According to RPBE//rev-vdW-DF2, the CH3 adlayer on the Si-terminated CoSi2(111) surface (A = 1.12 nm²) (remark: not checked against measurements; at best metastable in rev-vdW-DF2; a forced packing, past saturation) has an average E_ads at 12.6 adsorbates/nm², negative for exothermic adsorption of -0.71 eV. According to rev-vdW-DF2, the ruthenium (10-15) surface with adsorbed C6H6 (A = 1.69 nm²) (remark: not checked against measurements) has an average E_ads at 0.6 adsorbates/nm², negative for exothermic adsorption of -2.53 eV, an average E_ads at 1.2 adsorbates/nm², negative for exothermic adsorption of -2.51 eV, an average E_ads at 1.8 adsorbates/nm², negative for exothermic adsorption of -2.42 eV and an average E_ads at 2.4 adsorbates/nm², negative for exothermic adsorption of -2.38 eV. According to rev-vdW-DF2, the molybdenum (110) surface with adsorbed CH2CHCHCH2 (A = 1.12 nm²) has an average E_ads at 0.9 adsorbates/nm², negative for exothermic adsorption of -2.90 eV, an average E_ads at 1.8 adsorbates/nm², negative for exothermic adsorption of -2.86 eV, an average E_ads at 2.7 adsorbates/nm², negative for exothermic adsorption of -2.76 eV and an average E_ads at 3.6 adsorbates/nm², negative for exothermic adsorption of -2.56 eV. At the rev-vdW-DF2 level, CO adsorbed on Si-terminated tetragonal MoSi2(112) (A = 1.24 nm²) (remark: not checked against measurements; the surface itself rearranges) shows an average E_ads at 6.5 adsorbates/nm², negative for exothermic adsorption of -0.72 eV, an average E_ads at 8.1 adsorbates/nm², negative for exothermic adsorption of -0.71 eV and an average E_ads at 9.7 adsorbates/nm², negative for exothermic adsorption of -0.67 eV. According to rev-vdW-DF2, CH3 on IrAl(110) with mixed Al/Ir termination (A = 1.02 nm²) (remark: not checked against measurements) has an average E_ads at 9.8 adsorbates/nm², negative for exothermic adsorption of -1.84 eV, an average E_ads at 10.8 adsorbates/nm², negative for exothermic adsorption of -1.69 eV and an average E_ads at 11.7 adsorbates/nm², negative for exothermic adsorption of -1.55 eV. At the RPBE//rev-vdW-DF2 level, the CO adlayer on the Si-terminated C49-TiSi2(021) surface (a < c < b) (A = 1.36 nm²) (remark: not checked against measurements) shows an average E_ads at 11.1 adsorbates/nm², negative for exothermic adsorption of -0.36 eV and an average E_ads at 11.8 adsorbates/nm², negative for exothermic adsorption of -0.27 eV. According to RPBE//rev-vdW-DF2, the NH3 adlayer on the Al-terminated RuAl(100) surface (A = 1.07 nm²) (remark: not checked against measurements; the program warned about an electronic state) has an average E_ads at 5.6 adsorbates/nm², negative for exothermic adsorption of -0.35 eV and an average E_ads at 7.4 adsorbates/nm², negative for exothermic adsorption of -0.19 eV. At the optB88-vdW//rev-vdW-DF2 level, the nickel (111) surface with adsorbed NO (A = 0.85 nm²) (remark: not checked against measurements; a forced packing, past saturation) shows an average E_ads at 16.5 adsorbates/nm², negative for exothermic adsorption of -1.73 eV. At the rev-vdW-DF2 level, an adlayer of NO on Pt(111) (1.29 nm² cell) shows an average E_ads at 0.8 adsorbates/nm², negative for exothermic adsorption of -2.07 eV, an average E_ads at 2.3 adsorbates/nm², negative for exothermic adsorption of -2.01 eV, an average E_ads at 4.7 adsorbates/nm², negative for exothermic adsorption of -1.88 eV, an average E_ads at 7.0 adsorbates/nm², negative for exothermic adsorption of -1.74 eV, an average E_ads at 9.3 adsorbates/nm², negative for exothermic adsorption of -1.65 eV and an average E_ads at 11.7 adsorbates/nm², negative for exothermic adsorption of -1.48 eV. According to r²SCAN+rVV10//rev-vdW-DF2, the C6H6 adlayer on the Al-terminated Al3Ti(110) surface (A = 1.87 nm²) (remark: not checked against measurements) has an average E_ads at 0.5 adsorbates/nm², negative for exothermic adsorption of -0.52 eV, an average E_ads at 1.1 adsorbates/nm², negative for exothermic adsorption of -0.51 eV, an average E_ads at 1.6 adsorbates/nm², negative for exothermic adsorption of -0.51 eV and an average E_ads at 2.1 adsorbates/nm², negative for exothermic adsorption of -0.50 eV. According to RPBE//rev-vdW-DF2, an adlayer of chd on Ir(211) (1.82 nm² cell, chd: 1,3-cyclohexadiene) (remark: not checked against measurements) has an average E_ads at 0.5 adsorbates/nm², negative for exothermic adsorption of -2.05 eV, an average E_ads at 1.1 adsorbates/nm², negative for exothermic adsorption of -2.00 eV, an average E_ads at 1.6 adsorbates/nm², negative for exothermic adsorption of -1.85 eV, an average E_ads at 2.2 adsorbates/nm², negative for exothermic adsorption of -1.76 eV, an average E_ads at 2.7 adsorbates/nm², negative for exothermic adsorption of -0.86 eV and an average E_ads at 3.3 adsorbates/nm², negative for exothermic adsorption of -0.29 eV. At the r²SCAN+rVV10//rev-vdW-DF2 level, AlCl on RhAl(110) with mixed Al/Rh termination (A = 1.01 nm²) (remark: not checked against measurements) shows an average E_ads at 1.0 adsorbates/nm², negative for exothermic adsorption of -3.56 eV, an average E_ads at 3.0 adsorbates/nm², negative for exothermic adsorption of -3.60 eV, an average E_ads at 4.0 adsorbates/nm², negative for exothermic adsorption of -3.60 eV, an average E_ads at 4.9 adsorbates/nm², negative for exothermic adsorption of -3.57 eV, an average E_ads at 5.9 adsorbates/nm², negative for exothermic adsorption of -3.56 eV and an average E_ads at 6.9 adsorbates/nm², negative for exothermic adsorption of -3.50 eV.